SnS2, sheet, two layers, turned 180°, S over S by PBE+D3(BJ) => interlayer binding energy of the bilayer 0.183 J/m2